ωB97M-V/SMD//B3LYP-D4 run on the fourth transition state in the aqueous cleavage of the Ge-N bond of GeF3-NH2 (a cluster model of the oxidised surface of a nitride of Ge) by H2O2 (keeping its O-O bond), 3 further explicit waters, etchant at 1 mol/L, associative path; at this point: Ge-O forms finished: Ge-N Wiberg bond order (bond to the leaving group) = 0.53, partial charge on the central Ge from IAO population analysis = 1.84 e, IAO atomic charge on the departing N atom = -0.74 e, WBI of the forming Ge–O bond = 0.03
ωB97M-V/SMD//B3LYP-D4 run on first intermediate in the aqueous cleavage of the Ge-N bond of GeF3-NH2 (a cluster model of the oxidised surface of a nitride of Ge) by HF, 3 further explicit waters, etchant at 1 mol/L, associative path; at this point: adduct finished: Ge-N Wiberg bond order (bond to the leaving group) = 0.78, partial charge on the central Ge from IAO population analysis = 1.87 e, IAO atomic charge on the departing N atom = -0.93 e